Calculated properties

crystal & space group & theory & mean electron mass [electron masses] \\
\hline
platinum titanium sulfide PtTi$_{3}$S$_{8}$ & R$\bar{3}$m, No. 166 & r2SCAN+rVV10 & 0.52 \\
potassium manganese zirconium sulfide K$_{2}$MnZr$_{3}$S$_{8}$ & R3m, No. 160 & r2SCAN+rVV10 & 1.00 \\